DFT results

Task: estimate the DFT-PBEsol result for a (001)-oriented surface of SnTe2 [Pa-3] (thickness t = 11.2 Å) (remark: doubtful).
Answer: vacuum work function 4.12 eV